DFT results

| formula | symmetry | system | functional | remark | result |
|---|---|---|---|---|---|
| Si(100)-(2×1), with one Cl on each dimer atom | - | etch step (*Si)2(*SiCl)SiCl + CF3(g) → (*Si)(*SiCl)SiCl(CF3) + *Si• (CF3• breaking the Si-Si back bond), 1.18 nm² cell | r2SCAN+rVV10 | this method missed its lab check on barriers; a higher saddle may lie on the way; a lower path may exist; semilocal DFT tends to lower or remove radicals' barriers | intrinsic activation barrier (referenced to the adsorbed reactants) 0.87 eV; E_TS (relative to separated reactants) 0.72 eV; backward activation energy E_a,b 0.83 eV; overall activation barrier ΔE‡ (largest uphill difference between any state and a subsequent one) 0.87 eV |
| surface reaction SiH2Cl2_ad → SiH2Cl_ad + Cl_ad on Si-terminated TaSi2(10-12) in the presence of 15.7 coadsorbed F per nm² | - | 1.53 nm² surface supercell | r2SCAN+rVV10//rev-vdW-DF2 | the same calculation in rev-vdW-DF2 missed its lab check on clean surfaces' barriers; the layer has a lower arrangement that the search missed; the surface itself rearranges; counts from the reactant's rearranged layer; the top may be too high, as its layer is in a higher form than the reactant's; the search may have missed a lower arrangement of the layer; may include a further rebuilding of the surface | transition-state energy relative to the gas-phase reactant 2.83 eV |
| α-Al2O3 | R-3c | Ca on Al's site next to Hf on Al's site, in its lowest form at each charge | r2SCAN meta-GGA | the supercell may bias an open shell's anisotropy; not checked against measurements | dE_f/dε_∥ ((001) biaxial strain, tension positive, charge state -1, E_F = E_VBM) -856 meV/%; dE^f/dε under [100] uniaxial tension, charge state -1, E_F = E_V -302 meV/% |
| clean Mo(110) surface | - | band of the rock of CH3 bonded to three Mo (the higher in wavenumber of 2 such; one mode per cell) at the reacting site after the step GaMe3 → GaMe2* + Me*, 1.1 nm² supercell | rev-vdW-DF2 | such values missed their lab check in r2SCAN+rVV10; the product may have lower forms | harmonic vibrational wavenumber ν̃ 583 cm^-1 |